Simulation summary

With r2SCAN+rVV10, we obtain for the reaction [C6H6O3P]* + Ru(tmm)(CO)3 → [C6H6O3P]Ru(tmm)(CO)2* + CO (Ru(tmm)(CO)3 = tricarbonyl(trimethylenemethane)ruthenium) at a full inhibitor layer of phenylphosphonic acid (bound by PhPO3H2 + OH* → PC6H6O3* + H2O; 3.4 per nm²), less one molecule per cell, on a-SiO2 slab with 4.1 surface OH per nm² (A = 1.45 nm² per cell) (remark: an unconfirmed saddle; one patch of a glass that a learned potential made; the slab has a lower form) a TS bond length of the reacting Ru–O pair of 2.58 Å and a TS bond length of the reacting Ru–C pair of 2.59 Å. With r2SCAN+rVV10, we obtain for bis(ethylcyclopentadienyl)ruthenium adsorbed on a full inhibitor layer of phenylphosphonic acid (bound by PhPO3H2 → PC6H6O3* + ½ H2; 4.5 per nm²) on bare TiN(100) (1.78 nm² cell) (remark: its electronic state is in doubt) a shortest intermolecular H···H contact (molecule to inhibitor) of 2.16 Å, a z-position of the precursor Ru relative to the top heavy atom of the undisturbed layer of 3.3 Å and a sum of the Bader net atomic charges over the adsorbed molecule of 0.00 e. Calculations on HfCl4 adsorbed on a full inhibitor layer of 1,3-dimethylimidazol-2-ylidene (bound by IMe + H* → C5H9N2*; 0.8 per nm²) on a-HfO2 slab with 6.7 surface OH per nm² (A = 1.19 nm² per cell) with transition-state theory on HSE06-D3(BJ)//r2SCAN+rVV10 (remark: not checked against measurements; one patch of a glass that a learned potential made; with estimated vibrations) yield an E_a(molecular desorption, 250 °C) in the Arrhenius rate law of 3.46 eV, a log10 of the rate coefficient for molecular desorption in s⁻¹ at 150 °C of -23.1, a log10 of the rate coefficient for molecular desorption in s⁻¹ at 250 °C of -15.2 and a log10 of the rate coefficient for molecular desorption in s⁻¹ at 350 °C of -9.8. With transition-state theory on optB88-vdW//r2SCAN+rVV10, we obtain for the reaction [C4H9S]* + Hf(NMe2)4 → NMe2* + [C4H9S]Hf(NMe2)3 (Hf(NMe2)4 = tetrakis(dimethylamido)hafnium) at a full inhibitor layer of butanethiol (bound by BuSH → C4H9S* + ½ H2; 5.9 per nm²), less one molecule per cell, on clean (100) surface of copper (cell footprint 1.01 nm², gas pressure set to 10 Pa) (remark: not checked against measurements; a surface atom is drawn up, over an unknown barrier; an inhibitor lifts off the surface, over an unknown barrier; from a constrained structure, not a true saddle; the reference layer relaxed to a lower form; with estimated vibrations) a log10(k/s⁻¹) from the adsorbed state at 250 °C of -12.7. With optB88-vdW//r2SCAN+rVV10, we obtain for the reaction [C2H3O2]* + HfCp2Me2 → Me* + [C2H3O2]Hf(C5H5)2Me* (HfCp2Me2 = bis(cyclopentadienyl)dimethylhafnium) at a full inhibitor layer of acetic acid (bound by AcOH → C2H3O2* + ½ H2; 7.6 per nm²) on clean (0001) surface of ruthenium (A = 1.57 nm² per cell) (remark: not checked against measurements; from a constrained structure, not a true saddle) an apparent barrier (transition state vs. separated reactants) of 4.35 eV and an energy barrier with respect to the adsorbed state of 4.97 eV. Calculations on the reaction Si(OH)(OtBu)3 → Si(OtBu)3* + OH* (Si(OH)(OtBu)3 = tris(tert-butoxy)(hydroxy)silane) at a full inhibitor layer of (dimethylamino)trimethylsilane (bound by SiMe3(NMe2) → SiC5H14N* + ½ H2; 2.0 per nm²) on bare W(110) (1.48 nm² cell, gas at 10 Pa) with transition-state theory on optB88-vdW//r2SCAN+rVV10 (remark: not checked against measurements; a product has no bond to the surface, and might desorb; an unconfirmed saddle; its electronic state is in doubt; other bonds change too; with estimated vibrations) yield a log10(r_net / s⁻¹) per site at 150 °C, competing reactions neglected of -28.4, a log10(r_net / s⁻¹) per site at 250 °C, competing reactions neglected of -23.8 and a log10(r_net / s⁻¹) per site at 350 °C, competing reactions neglected of -20.6. With optB88-vdW//r2SCAN+rVV10, we obtain for bis(ethylcyclopentadienyl)ruthenium adsorbed on a full inhibitor layer of (dimethylamino)trimethylsilane (bound by SiMe3(NMe2) → SiC5H14N* + ½ H2; 2.0 per nm²) on clean (111) surface of rhodium (A = 0.99 nm² per cell) (remark: not checked against measurements; crowded by its periodic images; its electronic state is in doubt; r2SCAN+rVV10's magnetism here may be an artefact) a molecular adsorption energy (negative if bound) of -1.32 eV. With transition-state theory on optB88-vdW//r2SCAN+rVV10, we obtain for bis(ethylcyclopentadienyl)ruthenium adsorbed on a full inhibitor layer of aniline (bound by aniline + OH* → C6H6N* + H2O; 3.3 per nm²), less one molecule per cell, on (0001)-oriented hexagonal La2O3 with a hydroxyl-terminated surface carrying 10.0 OH sites per nm² (cell footprint 1.20 nm², gas pressure set to 10 Pa) (remark: not checked against measurements; the slab has a lower form; the surface has many forms, and lower ones may exist; with estimated vibrations) a log₁₀ of the equilibrium fractional surface coverage of the undissociated molecule at 250 °C, reactions excluded of -4.1.